At the r2SCAN level, Al2Pt8Si [P-1] shows a lattice constant a of 3.958 Å, a lattice constant b of 5.440 Å and a lattice constant c of 8.307 Å.
At the BLYP level, the (0 0 1) Mo8WTa3 surface [Immm] (14.3-Å-thick slab) shows a work function of 3.3 eV.
At the PBEsol level, Au2AsPO8 [P-4] shows a formation energy of -1.0 eV/atom.
According to PBEsol, Zn4Sc5La [P4/mmm] has an elastic constant C33 of 81.37 GPa, an elastic constant C44 of 53.33 GPa, a Poisson's ratio (Hill average) of 0.251, a longitudinal speed of sound in a polycrystal of 4.743 km/s, a transverse speed of sound in a polycrystal of 2.736 km/s and an elastic Debye temperature of 332.5 K.
According to PBEsol, SnInBr3 [R-3] has a lattice constant a of 7.728 Å, a lattice constant c of 21.46 Å, a density of 4.248 g/cm³, a mean distance to the nearest neighbour of 2.960 Å and a shortest distance between two atoms of 2.893 Å.
At the SevenNet-0 (machine-learned potential) level, the (0 1 0) pseudobrookite TiSc2O5 surface (10.2-Å-thick slab) shows a surface energy of 1.0 J/m2.
According to LDA, a neutral lithium-on-cobalt antisite in Co2LiO4 spinel (supercell of 28 atoms) has a density of states within about 0.4 eV of the Fermi level of 0.714 states/eV per atom, a spin polarisation near the Fermi level of -50.95 %, a net spin moment of the cell of 5.606 μB and a largest spin moment on one atom of 0.620 μB.
According to LDA, a 2D sheet of cadmium(II) bromide [R-3m] (2-layer-thick film) has an ionization potential of 7.1 eV.
At the r2SCAN level, Ga6AuRu5 [Immm] shows a lattice constant a of 4.267 Å, a lattice constant b of 6.085 Å, a lattice constant c of 12.78 Å, a density of 11.22 g/cm³, a mean distance to the nearest neighbour of 2.566 Å and a shortest distance between two atoms of 2.543 Å.
According to SCAN, a neutral gallium-on-boron antisite (site 1 of 2) in GaBAs2 [Fmm2] (32-atom cell, chemical potentials of the pure elements) (remark: doubtful: it includes the strain energy of another functional's geometry) has a formation energy of -0.6 eV.
According to PBEsol, the (1 0 1) Ti2La3N6 surface [I4/mmm] (7.7-Å-thick slab) has a work function of 4.0 eV.
According to HSE06, the (11-20) surface of YbAl2Si2 [P-3m1] (4.1 Å film) has a calculated band gap of 0.9 eV.